Calculated properties

We ran r²SCAN on CuAlCo (I4mm, #107) (remark: without LO-TO splitting) and found that its highest phonon wavenumber at q = 0 (without LO–TO splitting) is 334 1/cm.

We ran r²SCAN on ZnMg3O4 (C2/m, #12) and found that its cell volume per atom is 9.4 A^3/atom.

We ran HISS on VHfS2Se2 (C2/m, #12) and found that its net spin moment is 0.19 μB per atom.

When CdKSbCl6 (P312, #149) is calculated with HISS+SOC, the cell volume per atom is 31.4 A^3/atom.

We ran SCAN on Zn2Mg2S3Se (P3m1, #156) and found that its cell volume per atom is 21.8 A^3/atom.

When Cr2La2O3Te2 (I4/mmm, #139) is calculated with LAK (remark: not the ground state; doubtful: it includes the strain energy of another functional's geometry), the formation energy per atom is -2.25 eV/atom.

When SrGe4O9 (C2, #5) is calculated with HISS, the conduction-band effective mass is 0.38 m0.

When SnPt6Ta (P4/mmm, #123) is calculated with r²SCAN, the lowest zone-centre optic mode frequency (negative when imaginary) is 54.39 1/cm.

When Li2NaKS2 (P4mm, #99) is calculated with GGA-PBEsol, the formation energy per atom is -1.23 eV/atom.

When Cu2ZnBaP2 (P-3m1, #164) is calculated with PET-OMat-S (machine-learned potential), the formation energy per atom is -0.40 eV/atom.

When Cs3FrBr4 (Cmmm, #65) is calculated with PBEsol+D4+SOC (remark: without LO-TO splitting), the highest phonon wavenumber at q = 0 (without LO–TO splitting) is 87 1/cm.

When NbTaLi2O6 (R3, #146) is calculated with GGA-PBEsol, the GH is 79.28 GPa, the E_VRH is 195.9 GPa, the highest Gamma-point phonon wavenumber of the calculated cell is 890.7 1/cm, the excess enthalpy over a mechanical mixture of R3c LiNbO3 and R3c LiTaO3 is 1.799 meV atom⁻¹, the Poisson's ratio νH in the Hill approximation is 0.236 and the longitudinal acoustic velocity (polycrystalline average) is 6.149 km s⁻¹.

When In2S2BrI (Cm, #8) is calculated with SCAN+rVV10, the cell volume per atom is 30.3 A^3/atom.

We ran B3LYP on KRbRuS2Cl4 (I-4m2) and found that its computed energy gap is 1.71 eV.

We ran WC on LaO2 (C2/m, #12) (remark: without LO-TO splitting) and found that its highest phonon wavenumber at q = 0 (without LO–TO splitting) is 847 1/cm.

When Sr3CaLi2 (P4/mmm) is calculated with SevenNet-0 (machine-learned potential), the cell volume per atom is 41.6 A^3/atom.

We ran GGA-PBEsol on Eu2O2Se (P-3m1, #164) (-2% uniaxial strain along [11-20]) (remark: without LO-TO splitting) and found that its highest phonon wavenumber at q = 0 (without LO–TO splitting) is 395 1/cm.

When InSc8 (I4/mmm, #139) is calculated with DFT-LDA, the cell volume per atom is 22.3 A^3/atom.

We ran MACE-MPA-0 (machine-learned potential) on Zr8As3P (I4mm, #107) and found that its GH is 63.87 GPa, its E_VRH is 167.4 GPa, its highest Gamma-point phonon wavenumber of the calculated cell is 302.7 1/cm, its excess enthalpy over a mechanical mixture of P4/nmm Zr2As and P4/nmm Zr2P is 8.745 meV atom⁻¹, its Poisson's ratio νH in the Hill approximation is 0.311 and its longitudinal acoustic velocity (polycrystalline average) is 5.680 km s⁻¹.

We ran GGA-PBEsol on Rh2MgO6 (P-31m, #162) and found that its lowest zone-centre optic mode frequency (negative when imaginary) is 183.8 1/cm.

When ZnMg2N2 (I4/mmm, #139) (-1.2% biaxial strain in the (100) plane) is calculated with SevenNet-l3i5+D3(BJ) (machine-learned potential), the strain energy is 3.378 meV atom⁻¹ and the avg. in-plane stress (+ = tension) is -3.894 GPa.

We ran HSE on LaLuS3 (Pnma) and found that its formation energy per atom is -2.37 eV/atom.

When AlN (P42/mnm, #136) (+3% uniaxial strain along [110], other dimensions held) is calculated with PBEsol+D3(BJ), the strain energy is 9.979 meV atom⁻¹ and the σ (uniaxial, tension positive) is 9.697 GPa.

We ran r²SCAN on Al3NPAs (Cm) and found that its a is 12.18 Å, its unit cell dimension b is 3.643 Å, its lattice constant c is 5.097 Å, its theoretical density is 3.246 g/cm^3, its mean nearest-neighbour distance is 2.082 Å and its mean separation ⟨d⟩ between arsenic and its 4 closest neighbors is 2.415 Å.